DFT results

Task: estimate the r²SCAN result for Li3PS4 (I-42m).
Answer: density 1.91 g/cm³, ΔE vs. competing phases 10 meV atom⁻¹ and cohesive energy 3.56 eV atom⁻¹